DFT results

TaNbInC (P-6m2, no. 187) / r²SCAN / In 5p orbital occupancy per atom: 2.2 / E$_{F}$-referenced center of mass of the occupied In 5p partial DOS: -3.58 eV / C 2p orbital occupancy per atom: 3.2 / E$_{F}$-referenced center of mass of the occupied C 2p partial DOS: -5.07 eV
RbBaVSe$_{4}$ (P2$_{1}$/m, no. 11) / r²SCAN+rVV10 / Se 4p orbital occupancy per atom: 4.8 / centroid of the occupied Se 4p PDOS (E$_{VBM}$ = 0): -1.90 eV